First-principles data

Within r2SCAN+rVV10, a shorted capacitor of polar (Pca21) Hf0.5Zr0.5O2 (001) between O-ended IrO2(100) electrodes (8 cation planes thick, ordered alloy, rutile IrO2 strained to fit the film, abrupt single-domain model, polarization counted from cubic fluorite, with 1 O removed for each outermost cation at its top interface, polarized toward the top interface, planes counted from the interface that the polarization points away from) (remark: not checked against measurements; some inner layers became tetragonal or distorted; an electrode reconstructed) is found to have a mean cation Bader charge in cation plane 1 of 2.65 e, a mean cation Bader charge in cation plane 2 of 2.67 e, a mean cation Bader charge in cation plane 3 of 2.68 e, a mean cation Bader charge in cation plane 4 of 2.67 e, a mean cation Bader charge in cation plane 5 of 2.67 e and a mean cation Bader charge in cation plane 6 of 2.67 e.
The F-Al pair (F_i–Al_Ga) in hexagonal gallium nitride (charge 0, spin 1/2, about Cs symmetry, nucleus: Ga with 4 N at 1.96 to 1.97 Å, 2.56 Å from the atom with the most spin) was studied in HSE06 (remark: this charge is never the stable one; the isotropic part lacks core polarization), where its principal ⁶⁹Ga hyperfine value (smallest in size) equals -51.0 MHz, its principal ⁶⁹Ga hyperfine value (middle in size) equals -54.9 MHz and its principal ⁶⁹Ga hyperfine value (largest in size) equals -56.1 MHz.
The N-Ca pair (N_O–Ca_Hf) in monoclinic hafnium oxide (P21/c) (charge 0, spin 1/2, on the O site with 3 Hf at a mean 2.08 Å, about C1 symmetry, nucleus: O with 4 Hf at 2.15 to 2.27 Å, 3.6 Å from the atom with the most spin) was studied in r2SCAN on HSE06 geometries, where its quadrupole coupling eQVzz/h of ¹⁷O equals -0.81 MHz and its net spin on the atom (in its Voronoi cell) equals 0.005 electrons.
Within PBEsol at r2SCAN's lattice, As on Si's site next to O on C's site in 4H-SiC (P63mc) (4H polytype, charge +1, Cs symmetry) is found to have a mean distance from O to 3 Si neighbours (for the defect's O) of 1.817 Å.
Within harmonic transition-state theory on r2SCAN+rVV10//rev-vdW-DF2, Hf(NH)Cl4* → Hf(HCl)NCl3* on Hf/N-terminated HfN(100) (remark: the same calculation in rev-vdW-DF2 missed its lab check on barriers; a lower path, on which other bonds change too, may exist; only an estimate, as no saddle converged) is found to have a log10 of the forward rate constant in s⁻¹ (200 °C) of -27.0, a log10 of the forward rate constant in s⁻¹ (300 °C) of -19.7, a log10 of the forward rate constant in s⁻¹ (400 °C) of -14.5 and a log10 of the backward rate constant in s⁻¹ (300 °C) of 0.5.
Within HSE06 on r2SCAN geometries, an O atom (bonded to 4 Zn; 2.57 Å from the defect) at an O vacancy holding one H (charge +1; as H on metal; the missing O was bonded to 2 In and 2 Zn; nearest metals Zn at 2.0 Å, Zn at 2.0 Å, In at 2.2 Å, In at 2.9 Å and Zn at 3.2 Å) in amorphous oxide of In and Zn in the atomic ratio 1:5 (remark: such values missed their lab check; a learned potential made the glass) is found to have a quadrupole coupling C_Q of ¹⁷O of 1.87 MHz.
Within PBE0-D3(BJ)/SMD//B3LYP-D4, the aqueous reaction H2O + H16GeOSi9 (SMILES [OH][Ge]12[SiH2][SiH]3[SiH2][SiH]([SiH2][SiH]([SiH2]3)[SiH2]1)[SiH2]2) → H18GeO2Si9 (SMILES [OH][Ge]1([OH])[SiH2][SiH]2[SiH2][SiH]([SiH3])[SiH2][SiH]([SiH2]2)[SiH2]1) (purely implicit solvation in pure water, undissociated molecules at 1 M) (remark: checked against only a few measurements) is found to have a Gibbs energy of reaction at 25 °C of 27.9 kJ/mol.
the surface reaction Al(acac)(ads) → Al(ads) + acac(ads) on Pt(111) (acac: acetylacetonate) was studied in harmonic transition-state theory on RPBE//rev-vdW-DF2, where its log10 of the forward rate constant in s⁻¹ (200 °C) equals -20.5, its log10 of the forward rate constant in s⁻¹ (300 °C) equals -14.7, its log10 of the forward rate constant in s⁻¹ (400 °C) equals -10.7 and its log10 of the backward rate constant in s⁻¹ (300 °C, per site at unit coverages) equals 12.8.
Within DD-r2SCAN, a Ta-for-Ga substitution in CuAu-I ordered InGaAs2 (atomically ordered alloy, global-minimum geometry for each charge state q) (remark: not checked against measurements) is found to have a lowest principal value of the elastic dipole (positive if it expands the crystal) (charge +1, Fermi level at the valence band top) of 0.2 eV, a middle principal value of the elastic dipole (positive if it expands the crystal) (charge +1, Fermi level at the valence band top) of 4.9 eV and a highest principal value of the elastic dipole (positive if it expands the crystal) (charge +1, Fermi level at the valence band top) of 4.9 eV.
Within r2SCAN+rVV10, a shorted capacitor of polar (Pca21) Hf0.5Zr0.5O2 (001) between W(110) electrodes (8 cation planes thick, ordered alloy, bcc W strained to fit the film, single domain, polarization counted from cubic fluorite, with Sn in place of all the outermost cations at its top interface, polarized away from the top interface, planes counted from the interface that the polarization points away from) (remark: not checked against measurements; an interface reacted) is found to have a mean cation Bader charge in cation plane 7 of 2.66 e and a mean cation Bader charge in cation plane 8 of 2.31 e.
the reaction Hf(N(CH3)2)3Cp(g) + 1/2 Si2H6(g) → HfSi(s) + 4 C2H4(g) + 3 HCN(g) + 7/2 H2(g) was studied in rev-vdW-DF2 (remark: this method missed its lab check, putting depositions too far uphill), where its electronic reaction energy equals 8.07 eV, its reaction free energy with each gas at 1 bar (200 °C) equals 0.93 eV, its reaction free energy with each gas at 1 bar (300 °C) equals -0.36 eV and its reaction free energy with each gas at 1 bar (400 °C) equals -1.65 eV.
Within r2SCAN ΔSCF on r2SCAN+rVV10 geometries, a surface Ru atom (bonded to O and 9 Ru, and to Ru of the adsorbate; 1.1 Å below the adsorbate-free surface's top heavy atom; one of 2 alike) beside intact adsorbed (benzene)(1,3-cyclohexadiene)ruthenium on (2×2)-O/Ru(0001) (0.25 ML, hcp hollow) (coverage 0.99 × 10¹⁴ cm⁻²) (remark: its lab check passed, but had no case like this; partly dissociated, with a bond stretched by over 18%; at best metastable, as a reacted form is lower) is found to have a core-level Ru 3d5/2 binding energy (from the Fermi level, calibrated to one measured line) of 280.06 eV, a core-level Ru 3d5/2 binding-energy shift (relative to the substrate's own line) of 0.06 eV, an initial-state part of the Ru 3d5/2 shift (relative to the substrate's own line) of 0.12 eV and a final-state (screening) part of the Ru 3d5/2 shift (relative to the substrate's own line) of -0.06 eV.
Within r2SCAN, an O atom (bonded to 2 In and 2 Zn; 2.91 Å from the defect) at an O vacancy holding one H (charge -1; as H on metal; the missing O was bonded to 1 In and 2 Zn; nearest metals Zn at 1.8 Å, Zn at 2.0 Å, In at 2.1 Å, In at 3.3 Å and Ga at 3.4 Å) in amorphous 3:1:2 indium-gallium-zinc oxide (remark: not checked against measurements; a learned potential made the glass; it may ionize in a larger cell; metals trap two of the electrons, and in HSE06 such forms are almost never as stable as charge +1; without the cell's charged background, about 0.2 eV higher per unit of positive charge; with the core hole its sign may differ) is found to have an initial-state O 1s binding-energy shift (relative to its element's mean in the defect-free film) of -0.01 eV and an initial-state O 1s binding-energy shift (relative to the same atom without the defect) of 0.03 eV.
a C dangling bond (backed by three C) near the interface of SiO2 on diamond(111) (0.7 Å into the diamond from interface 1, total charge 0, reaction: C• + H2 → C-H + H) was studied in HSE06 + transition-state theory with a kT/h prefactor (remark: one path at one site in one model; not checked against measurements), where its log10 of the zero-point-corrected forward rate per second (at 125 °C) equals 6.7, its log10 of the zero-point-corrected forward rate per second (at 400 °C) equals 9.5, its log10 of the zero-point-corrected reverse rate per second (at 125 °C) equals 6.6 and its log10 of the zero-point-corrected reverse rate per second (at 400 °C) equals 9.4.
Mn on Si's site in TiSi (Pnma) was studied in PBEsol on r2SCAN geometries, where its magnetic moment of Mn equals 0.92 μB.
Within LAK on r2SCAN geometries, an O atom (bonded to 3 In and 1 Ga; 2.59 Å from the defect) at an O vacancy (charge 0; the missing O was bonded to 2 In and 2 Ga; nearest metals In at 1.8 Å, Ga at 1.8 Å, In at 2.1 Å, Ga at 2.3 Å and Ga at 3.7 Å) in amorphous oxide of In and Ga in the atomic ratio 2:1 (remark: such values missed their lab check; a learned potential made the glass) is found to have a quadrupole coupling C_Q of ¹⁷O of 3.80 MHz.
An ordered monolayer of the carboxylic acid C7H6O2 (R-COOH → RCOO* + ½ H2, R = phenyl) on clean RuAl(110) surface (grafting density 3.19 molecules/nm², 2 per simulation cell) was studied in rev-vdW-DF2 (remark: not checked against measurements; r2SCAN+rVV10's magnetism here may be an artefact; a carboxylate has bent over, and binds through its carbon too; a ring has leant over, and binds through its carbons), where its reaction energy per molecule (from the uncoated surface and the gas, negative if favourable) equals -1.82 eV and its reaction energy per area (from the uncoated surface and the gas, negative if favourable) equals -5.8 eV/nm².
A C atom (bonded to 2 H and 2 C; 3.0 Å above the adsorbate-free surface's top heavy atom) of intact adsorbed BuSH on uncovered, distorted (100) face of TaN in its cubic phase (coverage 0.65 × 10¹⁴ cm⁻²) was studied in PBEsol ΔSCF on r2SCAN+rVV10 geometries (remark: not checked against measurements; the thin slab distorts; the surface is metastable, as it has a lower form; the slab is probably too thin, so it may be 0.4 eV off; the hole is probably overscreened in this small cell), where its core-level C 1s binding-energy shift (relative to C bonded to 2 H and 2 C in gaseous BuSH, 1.52 and 1.53 Å from its heavy neighbours, after adding the adsorbate-free surface's work function) equals -1.30 eV.
polar o-HfO2 co-doped on the cation sublattice with Y (6.25%) and V (6.25%) (fully relaxed, single Hf28Y2V2O64 SQS) was studied in PBEsol (remark: not checked against measurements), where its mean optical permittivity equals 5.37.
Within r2SCAN with semicore states, an O atom (bonded to 2 Ga and 2 Zn at 1.91 to 2.01 Å) in amorphous oxide of Ga and Zn in the atomic ratio 1:1 (non-defective cell, melt-quench realization 8) (remark: such values missed their lab check; a learned potential made the glass; the sign means little, as η is near 1) is found to have a quadrupole coupling C_Q of ¹⁷O of 1.94 MHz.
The reaction Zn-O + H2 → Zn-H + H-O of one molecule with one Zn-O bond in amorphous-phase ZnSnO3 (local environment of one typical 2.07 Å bond: 4 O around the attacked Zn, 3 Zn and 1 Sn around the departing O, with angles of 80°, 109° and 125° to the bond at the latter) was studied in r2SCAN on r2SCAN+rVV10 geometries (remark: barely checked against measurements; a learned potential made the glass; other bonds change too; probably about 0.2 eV too low, to judge by coupled cluster on molecules; the search is unsure in glasses with a metal; reducing the cations instead may be far more favourable; includes the molecule's move from another atom, where it may react more easily; a higher saddle may lie on the way), where its activation barrier (from the molecule's lowest state beside the bond) equals 1.18 eV.
The Y-C pair (Y_Al–C_O) in sapphire (alumina) (charge state 0, total spin 1, approximate point group C1) was studied in r2SCAN on HSE06 geometries (remark: such values missed their lab check; not corrected for spin contamination; values under 150 MHz may be the supercell's), where its zero-field splitting D (spin-spin part only) equals 22369 MHz and its size of the zero-field splitting E (spin-spin part only) equals 128 MHz.
Within HISS, P on Si's site with added H near the interface of SiO2 on Si(001) (model 3) (3.4 Å into the Si from interface 1) (remark: one site in one model; shallow levels aren't counted) is found to have a stable charge with the Fermi level at the VBM of Si of 2 e and a stable charge with the Fermi level at the CBM of Si of 0.00 e.
O_i in a-In-Ga-Zn-O (In:Ga:Zn = 2:1:3) (at a site where it rests at charge 0 as a peroxide ion, with O bonded to Zn at 2.01 Å, Ga at 2.13 Å, Zn at 2.39 Å, and O bonded to Zn at 1.98 Å, Zn at 2.09 Å, In at 2.50 Å) was studied in DD-PBE0 (remark: a learned potential made the glass; not checked against measurements, and a related check on crystals missed; a single hole may be bound too weakly; one site in one model; includes a lasting rearrangement of the glass), where its effective correlation energy U equals -0.65 eV.
Within r2SCAN+rVV10, strontium and tungsten co-doped Hf0.5Zr0.5O2, antipolar orthorhombic phase (Pbca), at 6.25% and 6.25% of cation sites, respectively (fully relaxed, single Hf14Zr14Sr2W2O64 SQS) (remark: not checked against measurements) is found to have a shortest edge of the pseudocubic cell of 5.042 Å, a middle edge of the pseudocubic cell of 5.096 Å and a longest edge of the pseudocubic cell of 5.247 Å.
Within PBEsol at r2SCAN's lattice, Si on La's site next to Sr on La's site in hexagonal La2O3 (P-3m1) (charge 0, C1 but nearly Cs symmetry) is found to have a mean distance from Si to 4 O neighbours (for the defect's Si) of 1.667 Å.
Within RPBE on r2SCAN geometries, amorphous W36Si14N50 with one added Y atom (initially placed in the largest voids and relaxed, averaged over sites) (remark: not checked against measurements; a learned potential made the glass; an estimate, as the glass settled further at some sites) is found to have a solution energy (against bulk Y) of -2.29 eV.
The Co-Zn pair (Co_i–Zn_Si) in diamond cubic silicon (total spin moment of 1 μB in the 0 charge state and 2 μB in the -1 charge state) was studied in HISS (remark: the spin is unsure; such values missed their lab check), where its relaxation energy (charge 0, from the geometry of charge -1) equals 0.15 eV, its Huang Rhys factor (charge 0, from the geometry of charge -1) equals 7.4, its effective phonon energy (charge 0, along the 0/-1 configuration coordinate) equals 20 meV, its relaxation energy (charge -1, from the geometry of charge 0) equals 0.18 eV, its Huang Rhys factor (charge -1, from the geometry of charge 0) equals 7.2 and its effective phonon energy (charge -1, along the 0/-1 configuration coordinate) equals 25 meV.
Within HSE06, an As vacancy near the interface of HfO2 on Ga-terminated GaAs(001) (1.8 Å into the GaAs from interface 1, the upper cation-terminated (001) face of GaAs against HfO2, at a site bonded to 4 Ga) (remark: one site in one model; this method missed its lab check) is found to have an isotropic Ga-69 hyperfine coupling of the atom with the most spin (charge state 0) of 2252.3 MHz.
Within RPBE//rev-vdW-DF2, the reaction TiBr4* → TiBr3* + Br* on Al-terminated Al3Ti(110) precovered with 5.7 C2H5 per nm² (1.4 nm² cell) (remark: the barrier may be too high, as the path starts above the reactants' lowest state; the program warned about an electronic state; the layer rearranges into a higher form than its reference, and a lower one may exist; only an estimate, as no saddle converged; it binds differently on the clean surface; the clean surface's value is doubtful) is found to have an energy of the transition state less that on the clean surface, both relative to the gas of 2.87 eV.
Within PBEsol on r2SCAN geometries, Y diffusing by the vacancy mechanism in niobium trialuminide (I4/mmm) (substituting for Al, as a complex with a vacant Al site) (remark: not checked against measurements) is found to have a solute-vacancy binding energy (positive if they attract) of 0.32 eV.
An O atom (bonded to 2 In and 1 Ga; 3.15 Å from the defect) at an O vacancy (charge 0; the missing O was bonded to 3 Ga; nearest metals Ga at 1.5 Å, Ga at 1.8 Å, Ga at 2.4 Å, Ga at 2.9 Å and In at 3.6 Å) in amorphous oxide of In and Ga in the atomic ratio 1:5 was studied in HSE06 on r2SCAN geometries (remark: such values missed their lab check; a learned potential made the glass), where its quadrupole coupling C_Q of ¹⁷O equals 4.80 MHz.